DFT results

Na3Ca4(PO4)3(TeO3) (P6_3, No. 173)
functional: HSE06 hybrid DFT
calculated least direct gap: 6.25 eV
calculated band gap with spin-orbit coupling: 6.23 eV

AlAsO4 (aluminium arsenate) (Cmmm, No. 65)
functional: HSE06 hybrid DFT
calculated least direct gap: 3.74 eV
calculated band gap with spin-orbit coupling: 3.74 eV
density: 5.16 g/cm³
energy above competing phases: 58 meV/atom
experiment: AlAsO4 (trigonal, P3121): density = 3.359 g/cm³

HgBe4Te4Se (R3m, No. 160)
functional: HSE06 hybrid DFT
calculated least direct gap: 1.97 eV

DySF (dysprosium sulfide fluoride) (P4/nmm, No. 129)
functional: HSE06 hybrid DFT
remark: 4f levels left out
calculated least direct gap: 2.16 eV